{"formula": "LiYbAs", "sg": "Pnma", "xc": "r2SCAN meta-GGA", "absorption cross section per particle volume (C_abs/V) for a small sphere immersed in water, 400 to 700 nm [μm²/μm³]": 5.3, "absorption cross section per particle volume (C_abs/V) for a small sphere immersed in water, 700 to 1350 nm [μm²/μm³]": 5.7}
{"formula": "Ru2Ga", "sg": "I4/mmm", "xc": "r2SCAN meta-GGA", "absorption cross section per particle volume (C_abs/V) for a small sphere immersed in water, 400 to 700 nm [μm²/μm³]": 6.8, "absorption cross section per particle volume (C_abs/V) for a small sphere immersed in water, 700 to 1350 nm [μm²/μm³]": 3.7}
{"formula": "HfZr2Ir2PdAl3", "sg": "Amm2", "xc": "r2SCAN meta-GGA", "absorption cross section per particle volume (C_abs/V) for a small sphere immersed in water, 400 to 700 nm [μm²/μm³]": 13, "absorption cross section per particle volume (C_abs/V) for a small sphere immersed in water, 700 to 1350 nm [μm²/μm³]": 4.5}
{"formula": "CaAu2Al2", "sg": "I4/mmm", "xc": "r2SCAN meta-GGA", "absorption cross section per particle volume (C_abs/V) for a small sphere immersed in water, 400 to 700 nm [μm²/μm³]": 24, "absorption cross section per particle volume (C_abs/V) for a small sphere immersed in water, 700 to 1350 nm [μm²/μm³]": 3.7}
{"formula": "Ti4Sb2AsP", "sg": "P-3m1", "xc": "r2SCAN meta-GGA", "absorption cross section per particle volume (C_abs/V) for a small sphere immersed in water, 400 to 700 nm [μm²/μm³]": 12, "absorption cross section per particle volume (C_abs/V) for a small sphere immersed in water, 700 to 1350 nm [μm²/μm³]": 5.6}
{"formula": "LaNi2P4", "sg": "I4/mmm", "xc": "r2SCAN meta-GGA", "absorption cross section per particle volume (C_abs/V) for a small sphere immersed in water, 400 to 700 nm [μm²/μm³]": 14, "absorption cross section per particle volume (C_abs/V) for a small sphere immersed in water, 700 to 1350 nm [μm²/μm³]": 5.5}
{"formula": "Hf4GaSi3", "sg": "Pmm2", "xc": "r2SCAN meta-GGA", "absorption cross section per particle volume (C_abs/V) for a small sphere immersed in water, 400 to 700 nm [μm²/μm³]": 13, "absorption cross section per particle volume (C_abs/V) for a small sphere immersed in water, 700 to 1350 nm [μm²/μm³]": 5.6}
{"formula": "Au5Zn", "sg": "Cmmm", "xc": "r2SCAN meta-GGA", "absorption cross section per particle volume (C_abs/V) for a small sphere immersed in water, 400 to 700 nm [μm²/μm³]": 29, "absorption cross section per particle volume (C_abs/V) for a small sphere immersed in water, 700 to 1350 nm [μm²/μm³]": 1.6}
{"formula": "Rh2PdSn", "sg": "I4/mmm", "xc": "r2SCAN meta-GGA", "absorption cross section per particle volume (C_abs/V) for a small sphere immersed in water, 400 to 700 nm [μm²/μm³]": 16, "absorption cross section per particle volume (C_abs/V) for a small sphere immersed in water, 700 to 1350 nm [μm²/μm³]": 4.3}
{"formula": "Ca2Pt4AuGe3", "sg": "P-4m2", "xc": "r2SCAN meta-GGA", "absorption cross section per particle volume (C_abs/V) for a small sphere immersed in water, 400 to 700 nm [μm²/μm³]": 24, "absorption cross section per particle volume (C_abs/V) for a small sphere immersed in water, 700 to 1350 nm [μm²/μm³]": 6.1}
{"formula": "Mg2ZnIn3", "sg": "Cm", "xc": "r2SCAN meta-GGA", "absorption cross section per particle volume (C_abs/V) for a small sphere immersed in water, 400 to 700 nm [μm²/μm³]": 5.6, "absorption cross section per particle volume (C_abs/V) for a small sphere immersed in water, 700 to 1350 nm [μm²/μm³]": 1.7}
{"formula": "La4YTe5", "sg": "I4/m", "xc": "r²SCAN+rVV10", "absorption cross section per particle volume (C_abs/V) for a small sphere immersed in water, 400 to 700 nm [μm²/μm³]": 20, "absorption cross section per particle volume (C_abs/V) for a small sphere immersed in water, 700 to 1350 nm [μm²/μm³]": 23}
{"formula": "Ti2GeSi3", "sg": "Pmmn", "xc": "r2SCAN meta-GGA", "absorption cross section per particle volume (C_abs/V) for a small sphere immersed in water, 400 to 700 nm [μm²/μm³]": 9.1, "absorption cross section per particle volume (C_abs/V) for a small sphere immersed in water, 700 to 1350 nm [μm²/μm³]": 3.8}
{"formula": "LaScZnGa", "sg": "F-43m", "xc": "r2SCAN meta-GGA", "absorption cross section per particle volume (C_abs/V) for a small sphere immersed in water, 400 to 700 nm [μm²/μm³]": 14, "absorption cross section per particle volume (C_abs/V) for a small sphere immersed in water, 700 to 1350 nm [μm²/μm³]": 4.2}
{"formula": "CaRh2Si2", "sg": "I4/mmm", "xc": "r2SCAN meta-GGA", "absorption cross section per particle volume (C_abs/V) for a small sphere immersed in water, 400 to 700 nm [μm²/μm³]": 21, "absorption cross section per particle volume (C_abs/V) for a small sphere immersed in water, 700 to 1350 nm [μm²/μm³]": 5.8}
{"formula": "Rh2PtZn8", "sg": "Immm", "xc": "r2SCAN meta-GGA", "absorption cross section per particle volume (C_abs/V) for a small sphere immersed in water, 400 to 700 nm [μm²/μm³]": 22, "absorption cross section per particle volume (C_abs/V) for a small sphere immersed in water, 700 to 1350 nm [μm²/μm³]": 5.4}
{"formula": "Mg4NiAg", "sg": "P4/mmm", "xc": "r2SCAN meta-GGA", "absorption cross section per particle volume (C_abs/V) for a small sphere immersed in water, 400 to 700 nm [μm²/μm³]": 12, "absorption cross section per particle volume (C_abs/V) for a small sphere immersed in water, 700 to 1350 nm [μm²/μm³]": 5.4}
{"formula": "ScMn2B2", "sg": "I4/mmm", "xc": "r2SCAN meta-GGA", "absorption cross section per particle volume (C_abs/V) for a small sphere immersed in water, 400 to 700 nm [μm²/μm³]": 11, "absorption cross section per particle volume (C_abs/V) for a small sphere immersed in water, 700 to 1350 nm [μm²/μm³]": 4.8}
{"formula": "Sc6Ni5Pd", "sg": "Cmmm", "xc": "r2SCAN meta-GGA", "absorption cross section per particle volume (C_abs/V) for a small sphere immersed in water, 400 to 700 nm [μm²/μm³]": 22, "absorption cross section per particle volume (C_abs/V) for a small sphere immersed in water, 700 to 1350 nm [μm²/μm³]": 8.9}
{"formula": "Sc11Pd4Al9", "sg": "Cmmm", "xc": "r2SCAN meta-GGA", "absorption cross section per particle volume (C_abs/V) for a small sphere immersed in water, 400 to 700 nm [μm²/μm³]": 16, "absorption cross section per particle volume (C_abs/V) for a small sphere immersed in water, 700 to 1350 nm [μm²/μm³]": 5.1}
{"formula": "Sc3Zr2N4", "sg": "C2/m", "xc": "r2SCAN meta-GGA", "absorption cross section per particle volume (C_abs/V) for a small sphere immersed in water, 400 to 700 nm [μm²/μm³]": 26, "absorption cross section per particle volume (C_abs/V) for a small sphere immersed in water, 700 to 1350 nm [μm²/μm³]": 7.6}
{"formula": "Ti8In2C3N3", "sg": "P-3m1", "xc": "r2SCAN meta-GGA", "absorption cross section per particle volume (C_abs/V) for a small sphere immersed in water, 400 to 700 nm [μm²/μm³]": 16, "absorption cross section per particle volume (C_abs/V) for a small sphere immersed in water, 700 to 1350 nm [μm²/μm³]": 4.6}
{"formula": "Ba2PdAl4Si3", "sg": "P-4m2", "xc": "r2SCAN meta-GGA", "absorption cross section per particle volume (C_abs/V) for a small sphere immersed in water, 400 to 700 nm [μm²/μm³]": 14, "absorption cross section per particle volume (C_abs/V) for a small sphere immersed in water, 700 to 1350 nm [μm²/μm³]": 5.5}
{"formula": "Hf2MnIr", "sg": "P4/mmm", "xc": "r2SCAN meta-GGA", "absorption cross section per particle volume (C_abs/V) for a small sphere immersed in water, 400 to 700 nm [μm²/μm³]": 9.2, "absorption cross section per particle volume (C_abs/V) for a small sphere immersed in water, 700 to 1350 nm [μm²/μm³]": 4.8}
{"formula": "Ti4Co5In", "sg": "P4/mmm", "xc": "r2SCAN meta-GGA", "absorption cross section per particle volume (C_abs/V) for a small sphere immersed in water, 400 to 700 nm [μm²/μm³]": 8.0, "absorption cross section per particle volume (C_abs/V) for a small sphere immersed in water, 700 to 1350 nm [μm²/μm³]": 4.8}
{"formula": "Y4Si7", "sg": "Pmm2", "xc": "r2SCAN meta-GGA", "absorption cross section per particle volume (C_abs/V) for a small sphere immersed in water, 400 to 700 nm [μm²/μm³]": 15, "absorption cross section per particle volume (C_abs/V) for a small sphere immersed in water, 700 to 1350 nm [μm²/μm³]": 4.9}
{"formula": "VCr2C", "sg": "Cmcm", "xc": "r2SCAN meta-GGA", "absorption cross section per particle volume (C_abs/V) for a small sphere immersed in water, 400 to 700 nm [μm²/μm³]": 9.8, "absorption cross section per particle volume (C_abs/V) for a small sphere immersed in water, 700 to 1350 nm [μm²/μm³]": 3.6}
{"formula": "BaSrZnIn", "sg": "F-43m", "xc": "r2SCAN meta-GGA", "absorption cross section per particle volume (C_abs/V) for a small sphere immersed in water, 400 to 700 nm [μm²/μm³]": 31, "absorption cross section per particle volume (C_abs/V) for a small sphere immersed in water, 700 to 1350 nm [μm²/μm³]": 7.4}
{"formula": "Ca2Cu3Si", "sg": "Cm", "xc": "r2SCAN meta-GGA", "absorption cross section per particle volume (C_abs/V) for a small sphere immersed in water, 400 to 700 nm [μm²/μm³]": 20, "absorption cross section per particle volume (C_abs/V) for a small sphere immersed in water, 700 to 1350 nm [μm²/μm³]": 4.9}
{"formula": "Ag2ZnGa5", "sg": "C2/m", "xc": "r2SCAN meta-GGA", "absorption cross section per particle volume (C_abs/V) for a small sphere immersed in water, 400 to 700 nm [μm²/μm³]": 6.1, "absorption cross section per particle volume (C_abs/V) for a small sphere immersed in water, 700 to 1350 nm [μm²/μm³]": 1.7}
{"formula": "Zr", "sg": "P63/mmc", "xc": "r2SCAN meta-GGA", "absorption cross section per particle volume (C_abs/V) for a small sphere immersed in water, 400 to 700 nm [μm²/μm³]": 14, "absorption cross section per particle volume (C_abs/V) for a small sphere immersed in water, 700 to 1350 nm [μm²/μm³]": 4.9}
{"formula": "Ba2Zr2O5", "sg": "Imma", "xc": "r2SCAN meta-GGA", "absorption cross section per particle volume (C_abs/V) for a small sphere immersed in water, 400 to 700 nm [μm²/μm³]": 5.6, "absorption cross section per particle volume (C_abs/V) for a small sphere immersed in water, 700 to 1350 nm [μm²/μm³]": 6.0}